First-principles data

Formula & Symmetry & System & Method & Remark & Result \\
\hline
tetragonal GaZn$_2$Rh$_4$Hf & P4/mmm & - & WC & - & calculated band gap E$_g$ 0.00 eV \\
monoclinic Rh$_3$K$_3$TeSe$_5$ & Cm & - & DFT (PBEsol) & - & E$_f$ -0.70 eV/atom \\
orthorhombic V$_3$GeS$_8$ & Immm & - & r2SCAN meta-GGA & - & mean bond length at the Ge site for 6-fold coordination 2.414 Å \\
orthorhombic Nb$_5$Ti & Cmmm & at 10 GPa & HSE03 & - & N(E) within ~0.2 eV of E$_F$ 1.177 states/eV per atom \\
orthorhombic MoZrHf$_2$Si$_2$ & Fmm2 & - & DFT (PBEsol) & without LO-TO splitting & ω$_{max}$(Γ) 394 cm-1 \\
tetragonal Al$_5$N$_2$As$_3$ & I$\bar{4}$m2 & - & r2SCAN meta-GGA & - & E$_f$ -0.72 eV/atom \\
WPt2 & I4/mmm & - & HSE06 hybrid DFT & doubtful & average Fermi velocity 3.364 10⁵ m/s \\
tetragonal CaNaAsO$_4$ & I$\bar{4}$ & - & DFT (PBEsol) & - & elastic constant C$_{33}$ 70.73 GPa; elastic constant C$_{44}$ 15.10 GPa; VRH Poisson's ratio 0.325; polycrystalline longitudinal sound velocity 4.432 km s⁻¹; transverse sound velocity v$_t$ of the polycrystalline aggregate 2.258 km s⁻¹; elastic-constant Debye temperature T$_D$ 290.7 K \\
trigonal Co$_2$BaF$_6$ & P$\bar{3}$1m & +1.6% uniaxial strain along [11-20] & MACE-MPA-0 (machine-learned potential) & - & mean atomic volume 16.6 Å³ per atom \\
Mo4MgGeC2 & P-6m2 & - & optPBE-vdW & - & E$_f$ -0.06 eV/atom \\
rhombohedral MoWS$_4$ & R3m & - & rVV10 & - & mean atomic volume 18.5 Å³ per atom \\
monoclinic Cd$_4$Mg$_2$S$_3$Se$_3$ & Cm & - & MACE-MPA-0 (machine-learned potential) & - & E$_f$ -0.75 eV/atom \\